Calculated properties

Task: estimate the LAK result for AlSiO3 (space group P-31m) (remark: doubtful: it includes the strain energy of another functional's geometry).
Answer: formation energy -2.97 eV/atom

Task: estimate the vdW-DF2 result for VRh (space group Cmmm).
Answer: formation energy -0.37 eV/atom

Q: What does GGA-PBEsol give for Ca₃Zn₅S₇Se (space group P3m1)?
A: The formation energy is -1.13 eV/atom.

Q: What does LDA give for MgHgZn₂Te₄ (space group P3m1)?
A: The formation energy is -0.42 eV/atom.